Calculated properties

Within r²SCAN on HSE06 geometries, the Mg_B defect in h-BN (#194) (at the measured lattice, charge +1, spin 1, about C3v symmetry, nucleus: B with 3 N at 1.44 to 1.45 Å, 3.43 Å from the atom with the most spin, mean of 3 alike) is found to have a boron-11 quadrupole coupling constant (QCC) of 3.75 MHz and a net unpaired spin inside the atomic Voronoi polyhedron of 0.000 electrons.